Calculated properties

Q: What does DD-PBE0 on HSE06 geometries give for La on Hf's site next to interstitial H in HfO2 [Pca21] (charge -1, spin 1/2, about C1 symmetry, nucleus: Hf with 7 O at 2.02 to 2.26 Å, 4.28 Å from the atom with the most spin) (remark: this charge is never the stable one; the electron may be partly the host's own; the isotropic part lacks core polarization)?
A: The ¹⁷⁷Hf isotropic hyperfine parameter a_iso is 19.1 MHz and the ¹⁷⁷Hf anisotropic hyperfine parameter b (A∥ = a + 2b) is 1.17 MHz.

Q: What does r2SCAN+rVV10 give for the band of the antisymmetric C-H stretch of CH2 bonded to C and Mo (one mode per cell) at the reacting site after the step O-MoCl4* + BEt3 → O-MoEtCl3* + BEt2Cl (earlier: MoCl5 binds at O-H and loses Cl as HCl) on (101)-oriented alpha-cristobalite SiO2 with 4.9 Q3 Si-OH surface sites per nm² (1.6 nm² cell) (remark: the product may have lower forms)?
A: The bond length averaged over the stretching bonds is 1.088 Å and the Cartesian force constant of the bonded pair projected onto the bond axis is 31.4 eV/Å².